DFT results

We ran optB88-vdW on a Ta2Nb2C3(10-11) slab (space group R-3m, #166) (film thickness 10.7 Å) (remark: doubtful: the cells may differ in a second way, such as a distortion that only some of them made, so their differences needn't come from the stated change) and found that its work function is 4.8 eV.